Computed values

Y3Ge7 (Cmmm), +3.6% biaxial strain in the (001) plane by r2SCAN => mean density of states in a window of roughly ±0.2 eV centred on EF 0.357 states/eV per atom, E_strain 19.57 meV atom⁻¹, average in-plane stress (tensile positive) 3.992 GPa
YFe2Sn2 (I4/mmm), on the lattice of YPd2Sn2 by r²SCAN+SOC => mean density of states in a window of roughly ±0.2 eV centred on EF 0.725 states/eV per atom, largest atomic spin magnetic moment 2.918 Bohr magnetons, max. abs. orbital moment on a single atom 0.094 Bohr magnetons
Ti6MoFe (I4/mmm) by HSE06 => mean density of states in a window of roughly ±0.2 eV centred on EF 0.765 states/eV per atom
HfSb (R3m) by BEEF-vdW => mean density of states in a window of roughly ±0.2 eV centred on EF 0.340 states/eV per atom, avg. Fermi velocity vF 2.914 10⁵ m/s
TiSn2Te6 (R-3) by r²SCAN+D3(BJ) => mean density of states in a window of roughly ±0.2 eV centred on EF 0.674 states/eV per atom
ErZrCo2 (P4/mmm) by optB88-vdW+U+SOC => mean density of states in a window of roughly ±0.2 eV centred on EF 0.740 states/eV per atom, largest atomic spin magnetic moment 2.812 Bohr magnetons, max. abs. orbital moment on a single atom 2.510 Bohr magnetons
AuCu (Pm-3m) by AM05 => mean density of states in a window of roughly ±0.2 eV centred on EF 0.299 states/eV per atom, avg. Fermi velocity vF 10.98 10⁵ m/s, elastic constant C11 171.5 GPa, elastic constant C12 175.7 GPa, elastic constant C44 91.22 GPa
ordered SrAuIn0.5Ga2.5 (C2) by LDA => mean density of states in a window of roughly ±0.2 eV centred on EF 0.384 states/eV per atom
ordered CuSn0.5Ge0.5O3 (Pmm2), -1.5% biaxial strain in the (001) plane, other dimensions held by r²SCAN+D3(BJ) => mean density of states in a window of roughly ±0.2 eV centred on EF 0.469 states/eV per atom, E_strain 4.791 meV atom⁻¹, average in-plane stress (tensile positive) -3.841 GPa
Pt2Pd3Cu (P4/mmm), +0.8% uniaxial strain along [100] by PBEsol => mean density of states in a window of roughly ±0.2 eV centred on EF 1.514 states/eV per atom, E_strain 0.515 meV atom⁻¹, uniaxial stress (tension positive) 1.421 GPa
TaRhCoZn (I-4m2) by LDA => mean density of states in a window of roughly ±0.2 eV centred on EF 0.372 states/eV per atom, avg. Fermi velocity vF 5.068 10⁵ m/s
NiAgSn2 (P2_1/m), on the lattice of NiCuSn2 by PBEsol => mean density of states in a window of roughly ±0.2 eV centred on EF 0.357 states/eV per atom